Calculated properties

TiZr₂Pb₃O₉ [Cm]
functional: DFT (r2SCAN)
largest component of the Pockels tensor: 30.2 pm/V
maximum electro-optic figure of merit n³r: 397 pm/V
highest n³r normalized by the relative permittivity in the field direction: 6.63 pm/V

SnBi₂CaO₆ [R3]
functional: DFT (r2SCAN)
largest component of the Pockels tensor: 21.4 pm/V
maximum electro-optic figure of merit n³r: 242 pm/V
highest n³r normalized by the relative permittivity in the field direction: 7.82 pm/V

AgAsO₂ [C2]
functional: DFT (r2SCAN)
largest component of the Pockels tensor: 1.13 pm/V
maximum electro-optic figure of merit n³r: 9.46 pm/V
highest n³r normalized by the relative permittivity in the field direction: 0.87 pm/V

AlMg₂BiO₆ [R3]
functional: DFT (r2SCAN)
largest component of the Pockels tensor: 4.06 pm/V
maximum electro-optic figure of merit n³r: 35.0 pm/V
highest n³r normalized by the relative permittivity in the field direction: 2.70 pm/V